Within DFT (PBEsol), the (10-10) surface of Mg2Ag3In (P-3m1) (16.2 Å film) is found to have a workfunction of 3.75 eV.
Within DFT (PBEsol), the (100) surface of Ni3Sn (I4/mmm) (7.5 Å film) is found to have a workfunction of 4.72 eV.
a Pd3Sc2Mg(110) slab (P4/mmm) (d_slab = 9.3 Å) was studied in MVS, where its workfunction equals 3.83 eV.
a NbLi2F6(10-10) slab (P-31m) (d_slab = 8.6 Å) was studied in DFT (r2SCAN) (remark: doubtful: a missing or small moment may come from starting with too little spin, or none), where its workfunction equals 2.80 eV.